r2SCAN+rVV10 predicts that an atomically thin sheet of In2PbF4 (I4/mmm) (2-layer) has an EA of 3.52 eV.